Calculations on a (110) slab of BaCa4Te5 (C2/m) (8.6 Å thick film) with r²SCAN yield an electron affinity χ of 2.72 eV.

With r²SCAN, we obtain for a (100) slab of K2CdGeSe4 (I-42m) (7.9 Å thick film) an electron affinity χ of 3.44 eV.

With N12-SX, we obtain for a (010) slab of Ca2MgSbBi (Cmc21) (8.7 Å thick film) an electron affinity χ of 2.33 eV.

Calculations on a two-dimensional structure of In2Ga4Te5Se with HSEsol (remark: doubtful) yield an electron affinity χ of 3.49 eV.

With SOGGA, we obtain for a (100) slab of Li2BaSiTe4 (I-42m) (7.5 Å thick film) an electron affinity χ of 3.82 eV.

With HSE, we obtain for a (010) slab of barytocalcite BaCaC2O6 (7.8 Å thick film) an electron affinity χ of 1.47 eV.

Calculations on a sheet of BiSbSe3 (Pmn21) (1 layer) with rVV10 (remark: doubtful) yield an electron affinity χ of 4.64 eV.

Calculations on a (10-11) slab of yttrium sesquiselenide (Y2Se3) (R-3c) (11.7 Å thick film) with HSE yield an electron affinity χ of 3.34 eV.

With HSE06+D3(BJ), we obtain for a sheet of LaAuSTe (R-3m) (1 layer) (remark: doubtful) an electron affinity χ of 4.80 eV.

With HLE17, we obtain for a (001) slab of NaSO2 (P2/c) (5.8 Å thick film) an electron affinity χ of 3.25 eV.

Calculations on a (010) slab of Sn2GeSi (P21/m) (H-capped slab of thickness 8.6 Å) with LDA yield an electron affinity χ of 3.77 eV.

Calculations on the (11-20) surface of KZn4P3 (R-3m) (4.0 Å film) with r²SCAN yield an electron affinity χ of 2.23 eV.

Calculations on a (110) slab of MgZnSe2 (I-42d) (4.1 Å thick film) with OFR2 yield an electron affinity χ of 3.18 eV.

Calculations on the (010) surface of LaCoC2 (Cc) (13.5 Å film) with HLE17 yield an electron affinity χ of 3.12 eV.

With HISS, we obtain for a two-dimensional structure of HfZrS2Se2 (Pm) (layer number N = 1) (remark: doubtful) an electron affinity χ of 4.90 eV.

With HISS, we obtain for a (110) slab of half-Heusler VRuSb (10.6 Å thick film) an electron affinity χ of 4.02 eV.

With r2SCAN+D3(BJ), we obtain for a sheet of AlAsSiS (P3m1) (2 layers) (remark: doubtful) an electron affinity χ of 4.62 eV.

Calculations on a two-dimensional structure of Hf3Pt2Se10 (C2/m) (2L) with r2SCAN+D3(BJ)+SOC yield an electron affinity χ of 4.71 eV.

Calculations on a (11-20) slab of Mg2Cd3STe4 (R3m) (6.7 Å thick film) with TM yield an electron affinity χ of 3.46 eV.

With HSE, we obtain for the (010) surface of Rb2Au2SeTe (Amm2) (7.0 Å film) (remark: doubtful: the cells may differ in a second way, such as a distortion that only some of them made, so their differences needn't come from the stated change) an electron affinity χ of 2.43 eV.

Calculations on a (001) slab of K2Na2ThO4 (C2/m) (21.3 Å thick film) with r2SCAN+D3(BJ)-ATM yield an electron affinity χ of 0.72 eV.

Calculations on a (11-20) slab of Ca2AuO2Br (R-3m) (9.4 Å thick film) with GGA-PBEsol yield an electron affinity χ of 1.98 eV.

With GGA-PBEsol, we obtain for a (100) slab of Na2TlPS4 (I-42m) (7.0 Å thick film) an electron affinity χ of 3.36 eV.

With r²SCAN, we obtain for S replacing O in a sheet of nickel dioxide (NiO2) (1/24 substitution) (remark: doubtful) an electron affinity χ of 6.56 eV.

With LDA, we obtain for a (100) slab of In3NP2 (Imm2) (7.9 Å thick film) an electron affinity χ of 4.56 eV.

Calculations on a sheet of W2S3Se (P21/m) (2 layers) with r2SCAN+D3(BJ) yield an electron affinity χ of 3.67 eV.

With GGA-PBEsol, we obtain for a neutral Sn-on-Zr antisite in a sheet of ZrSnS4 (36-atom cell) an electron affinity χ of 5.53 eV.

Calculations on a (110) slab of Tl5BiTe4 (thickness t ≈ 9 Å (ordered-cell indices), Rb substitution at the outermost Tl sites) with HSE12s yield an electron affinity χ of 2.69 eV.

Calculations on a sheet of SiS2 with mBEEF yield an electron affinity χ of 5.03 eV.

With TASK, we obtain for a (100) slab of KCaAs (P4/nmm) (10.1 Å thick film) an electron affinity χ of 0.39 eV.

With r²SCAN, we obtain for a (100) slab of palladium tetrafluoride (PdF4) (~12 Å thick, outermost F replaced by Cl) an electron affinity χ of 8.19 eV.

Calculations on a (110) slab of CsNa2Bi (Fm-3m) (11.5 Å thick film) with r²SCAN yield an electron affinity χ of 1.93 eV.